Calculated properties

formula  symmetry  functional  remark  net moment [μB/atom]
Ru4ThCeB4  No. 22  DFT-r2SCAN  -  0.1
SrMo2N2  R-3m  DFT-PBEsol  -  0.0
Al2AgNaCl8  No. 82  r2SCAN+rVV10  -  0.0
Hg3Ta2SO4F10  No. 43  r2SCAN+rVV10  -  0.0
manganese telluride (MnTe)  No. 194  r2SCAN+rVV10  -  0.0
Hg2GeS4  No. 82  DFT-r2SCAN  -  0.0
ZrSrN2  No. 123  DFT-r2SCAN  the magnetic order is undecided  0.2
VFeCo  I4mm  DFT-r2SCAN  -  1.0